Simulation summary

La4AlN3 (P4/nmm) | DFT (r2SCAN) | E_surf for the lowest-energy termination of the most easily formed face: 0.58 J/m^2 | WF of the most easily formed facet in its most stable termination: 2.39 eV
Cs2CaCl4 (I4/mmm), (110)-oriented surface | DFT (r2SCAN) | surface energy per unit area: 0.2 J/m^2
KLa5Zn2Ge2O6 (P-3m1) | DFT (r2SCAN) | calculated band gap: 0.0 eV
Si8BC6N (P2_1/m) | DFT (r2SCAN) | G: 180 GPa | elastic modulus (E): 420 GPa
vanadium monoxide (Pmmn) | r2SCAN+U | D_calc: 5.55 g cm⁻³ | energy relative to the most stable decomposition products: -2 meV atom⁻¹; vs measured: VO (Fm-3m): density = 5.758 g/cm³
YHI2 (P63/mmc) | the study of doping limits (r2SCAN+rVV10, against HSE06's band edges) | n-type doping limit below the CBM: 0.06 eV | p-type doping limit relative to the valence band maximum: 1.77 eV
Cs3BiO (Cm) | hybrid DFT (HSE06) | calculated smallest direct gap: 1.44 eV
TiWFe4Al2 (P4/mmm), (113)-oriented surface, treated as non-magnetic | DFT (r2SCAN) | surface energy per unit area: 3.4 J/m^2
NaCa2Ir2O7 (Cmc2_1), (100)-oriented surface | DFT (r2SCAN) (remark: on (100), O next to Ca, H to O) | r2SCAN dissociative adsorption energy of H2O (adjacent fragments): -0.95 eV
Ti8C2N3 (C2/m) | DFT (r2SCAN) | D_calc: 4.84 g cm⁻³ | energy relative to the most stable decomposition products: 30 meV atom⁻¹ | cohesion energy: 6.48 eV/atom | DOS at the Fermi level: 0.51 per eV per atom
ThCr2Si2-type SrCo2Si2 (I4/mmm) | r2SCAN, from the Fermi surface | average plasma frequency ωp: 3.72 eV
In2AlAs3 (Cc) | a fit to the RPA's screening (on r2SCAN's bands) | screening parameter μ: 1.16 Å⁻¹
HgBeTe2 (I-42d), H at an interstitial site | the study of a defect (r2SCAN+rVV10, against HSE06's band edges) | defect formation energy at mid-gap under the most favorable growth conditions: 2.04 eV
monoclinic calcium gallate, (11-1)-oriented surface | DFT (r2SCAN) | surface energy per unit area: 1.2 J/m^2
Hf2ZrTi2Os5Ir5Al5 (C2) | DFT (r2SCAN) | K0: 247 GPa
YZrNi2 (Amm2) | DFT (r2SCAN) | K0: 103 GPa